Calculated properties

1. tetragonal silver gallium disulfide: HSE06 calculated minimum vertical gap between the valence and conduction bands 2.29 eV; vs experimental value: band gap = 2.73 eV (chalcopyrite, 300 K)
2. Li4CuAlSe4 (space group P-42m): r²SCANh calculated minimum vertical gap between the valence and conduction bands 2.82 eV, calculated density 3.69 g/cc